{"compound": "tetragonal TiPbO3", "system": "+2% biaxial strain in the (001) plane", "method": "PBE+U", "calculated Eg (direct) [eV]": 2.975}
{"compound": "Ir2LiNaO4", "space_group": "P2/m, No. 10", "method": "GW (G0W0 from PBE)", "calculated Eg (direct) [eV]": 2.690}
{"compound": "AlB3N4", "space_group": "Imm2, No. 44", "method": "LAK", "calculated Eg (direct) [eV]": 3.475}
{"compound": "GeSc2Se4", "space_group": "I-4m2, No. 119", "method": "GW (G0W0 from PBEsol)", "calculated Eg (direct) [eV]": 1.788}
{"compound": "Ta2CaO6", "space_group": "P4_2/mnm, No. 136", "system": "+2.4% biaxial strain in the (100) plane", "method": "PBE0@PBE", "calculated Eg (direct) [eV]": 4.997}
{"compound": "HgCdI4", "space_group": "P-4m2, No. 115", "system": "-2.25% biaxial strain in the (001) plane, other dimensions held", "method": "HSE06@PBE", "calculated Eg (direct) [eV]": 2.373}
{"compound": "Ge4OS3", "space_group": "Pm, No. 6", "system": "-2.4% uniaxial strain along [010]", "method": "rev-vdW-DF2", "calculated Eg (direct) [eV]": 1.509}
{"compound": "2H-SnS2", "system": "-1% uniaxial strain along [11-20]", "method": "PBE+rVV10L", "calculated Eg (direct) [eV]": 1.828, "measured": "unstrained SnS2 (CdI2 type, P-3m1): smallest direct gap 2.88 eV (single crystal, forbidden direct transitions, optical absorption)"}
{"compound": "antifluorite Li2O", "system": "+2.4% biaxial strain in the (001) plane", "method": "PBE0@PBE", "calculated Eg (direct) [eV]": 7.200}
{"compound": "Sb4S3SeTe2", "system": "sheet, +1% uniaxial strain along a shortest lattice vector", "method": "PW91", "calculated Eg (direct) [eV]": 0.975}
{"compound": "BiCuK2Br6", "space_group": "Fm-3m, No. 225", "system": "at 4 GPa", "method": "DFT (PBE)", "calculated Eg (direct) [eV]": 1.727}
{"compound": "B6O", "space_group": "R-3m, No. 166", "method": "DFT (PBE)", "calculated Eg (direct) [eV]": 1.890}
{"compound": "AlPS2Te2", "space_group": "C2, No. 5", "method": "PBE+D3(BJ)", "calculated Eg (direct) [eV]": 0.475}
{"compound": "Na4SSe", "space_group": "P4/mmm", "system": "+1% biaxial strain in the (001) plane", "method": "GW (G0W0 from PBE)", "calculated Eg (direct) [eV]": 3.857}
{"compound": "HfZrO4", "space_group": "P-4m2", "system": "on the lattice of HfTiO4", "method": "DFT (PBEsol)", "calculated Eg (direct) [eV]": 4.504}
{"compound": "Zr2LaNaO6", "space_group": "I-42m, No. 121", "system": "-1% biaxial strain in the (001) plane", "method": "DFT (PBEsol)", "calculated Eg (direct) [eV]": 3.627}
{"compound": "Zn4SSe2Te", "space_group": "Pmm2, No. 25", "method": "GLLB-SC", "calculated Eg (direct) [eV]": 2.041}
{"compound": "Ga3AlAs4", "space_group": "Pm", "system": "+2% biaxial strain in the (001) plane, other dimensions held", "method": "HSE06@PBE", "calculated Eg (direct) [eV]": 1.174, "measured": "Ga0.75Al0.25As (alloy, F-43m): band gap 1.81 eV (film, 300 K, direct, reflectivity)"}
{"compound": "ZrGeSi2O8", "space_group": "C2/m, No. 12", "method": "DFT (PBE)", "calculated Eg (direct) [eV]": 3.033}
{"compound": "CaPbF4", "space_group": "P4/nmm", "method": "HSE06@PBE", "calculated Eg (direct) [eV]": 5.421}
{"compound": "cubic perovskite AlYO3", "system": "at 2.5 GPa", "method": "DFT (PBEsol)", "calculated Eg (direct) [eV]": 3.400}
{"compound": "BiSbS3", "system": "isolated sheet, +1.5% biaxial strain in its plane", "method": "PBEsol+D3(BJ)", "calculated Eg (direct) [eV]": 1.109}
{"compound": "ZrHfGe2Se8", "space_group": "P2, No. 3", "method": "HSE06@PBE", "calculated Eg (direct) [eV]": 1.399}
{"compound": "Au3RbSe2", "space_group": "P-3m1, No. 164", "method": "GW (G0W0 from PBE)", "calculated Eg (direct) [eV]": 2.658}